Simulation summary

Hf2GaAl3 (space group R-3m), neutral antisite aluminum on the hafnium sublattice (Al_Hf), 24-atom cell, μ_i = μ_i(pure element) by r²SCAN+SOC => defect formation enthalpy ΔH_f 2.03 eV
Co8Al (space group I4/mmm) by EAM (force field) => bulk modulus B_0 153 GPa
Pd4Cu3Ga2, (10-10) film, about 7 Å thick (on the ordered crystal's own axes), with Ag for the outermost Cu by DFT (PBEsol) => mean distance to the closest neighbouring atom 2.509 Å, thickness d from the bottommost to the topmost atom 6.234 Å, minimum distance d_min from a substitution site to any atom in the rest of the slab 2.587 Å
CsRbIrClBr5 (space group Imm2) by PET-OMat-S (machine-learned potential) => mixing enthalpy with respect to I4mm Cs2IrClBr5 and I4mm Rb2IrClBr5 1.940 meV per atom
WFe2Al (space group P4/mmm) by EAM (force field) => isotropic shear modulus μ (Hill approximation) 61.09 GPa, E_Hill 160.6 GPa, C11 225.5 GPa, C12 123.7 GPa, C13 116.4 GPa, C33 161.0 GPa
TaWN (space group P3m1), neutral vacancy on the tantalum sublattice (V_Ta), 27-atom cell, μ_i = μ_i(pure element) by DFT (r2SCAN) (remark: doubtful) => defect formation enthalpy ΔH_f 0.21 eV
(110)-oriented TlCuHfS3 surface (space group Cmcm), 10.6 Å slab by DFT (r2SCAN) => ionization potential 5.06 eV
trirutile MgTa2O6, tantalum-site scandium (Sc_Ta), substitution level 1/8 by DFT (r2SCAN) => length of lattice vector a 4.740 Å, c lattice constant 9.251 Å, average distance from the impurity site to the 6 nearest atoms 2.086 Å, relative change in volume per atom 1.319 %
MgYTl (space group P-62m), (10-10) surface, 6.5 Å film by vdW-DF-C09 (remark: doubtful: it includes the strain energy of another functional's geometry) => E_surf 1.46 J/m^2
(11-20)-oriented BaOsF6 surface (space group R-3), 3.7 Å slab by r²SCAN+D3(BJ)-ATM => magnetic moment per atom 0.25 Bohr magnetons per atom
(100)-oriented CdZn4S3Se2 surface (space group I-4m2), 5.9 Å slab by DFT (r2SCAN) => mean distance to the closest neighbouring atom 2.352 Å, height difference between the highest and lowest nuclei in the film 4.535 Å, separation of the closest pair of atoms 2.276 Å
Y5Pd4In (space group P4/mmm), (101) surface, 6.9 Å film by hybrid DFT (HSE06) (remark: doubtful: it includes the strain energy of another functional's geometry) => E_surf 1.36 J/m^2